First-principles data

According to DFT (PBE), ordered Ga$_{0.6}$Al$_{0.4}$P [Cm, #8] has a lattice constant a of 6.743 Å, a lattice constant b of 3.893 Å and a lattice constant c of 16.05 Å.